orthorhombic Mo$_4$C$_3$Si (Pmm2, no. 25) was studied in optB88-vdW, where its cell volume per atom equals 11.7 Å³/atom.